With HSE06+D3, we obtain for BiCuNi2O6 (bismuth copper nickel oxide) (Cmmm) an E_form of -0.92 eV per atom.

Calculations on Al2(CN2)3 (R-3c) with r2SCAN+rVV10 yield a rigidity modulus of 57 GPa and a Young's modulus E of 146 GPa.

Calculations on SrCr3Si (Pmmn) with r2SCAN meta-GGA (remark: the magnetic order is undecided) yield a total magnetic moment per atom of 0.11 μB/atom.

With r2SCAN+rVV10, we obtain for In2VAsSe6 (Pc) (remark: the magnetic order is undecided) a total magnetic moment per atom of 0.20 μB/atom.

With rev-vdW-DF2, we obtain for BiPaCl8 (bismuth protactinium chloride) (Pnma) a total magnetic moment per atom of 0.00 μB/atom.

With r2SCAN+U, we obtain for gallium monoxide (GaO) (Pbca) (without spin polarization) an E_form of -1.84 eV per atom.

With r2SCAN+U, we obtain for CaAg2VO4 (calcium silver vanadium oxide) (P1) an E_form of -2.02 eV per atom.

With r2SCAN+U, we obtain for Lu5Cu3O12 (lutetium copper oxide) (I213) a total magnetic moment per atom of 0.00 μB/atom.

Calculations on Cu8Fe2O7 (copper iron oxide) (C2) with r2SCAN+U yield a K0 of 60 GPa.

With r2SCAN meta-GGA, we obtain for Ni2Pd5Se4 (nickel palladium selenide) (P21212) (remark: the magnetic order is undecided) a total magnetic moment per atom of 0.06 μB/atom.

With r2SCAN+rVV10, we obtain for AgCu2SbO4 (C2/c) a total magnetic moment per atom of 0.00 μB/atom.

Calculations on Co2Fe6VO8(PO4)3 (Pm) with r2SCAN+U yield a V/N of 11.3 Å³ per atom.

Calculations on FeCuAsI (R-3m) with r2SCAN+rVV10 yield a V/N of 22.7 Å³ per atom.

Calculations on TaMnB2 (Pnma) (double counting: fixed, bands: r2scan, kelvin: 600) with r2SCAN+DMFT at 600 K with a fixed double counting, paramagnetic yield an Eg (DMFT, paramagnetic) of 0.0 eV, a DMFT mass renormalization of 1.30, a Sommerfeld coefficient γ per formula unit from DMFT of 6.3 mJ/(mol K²), a long-lived local magnetic moment (DMFT) of 0.31 μ_B and a maximum instantaneous local moment along a single axis (DMFT) of 1.89 μ_B.

Calculations on SiONH (P-62c) with HSE06 hybrid DFT yield a calculated band-gap energy of 5.63 eV.

Calculations on Ni2Al6O11 (nickel aluminum oxide) (P-3) with r2SCAN+U yield a calculated band-gap energy of 3.79 eV.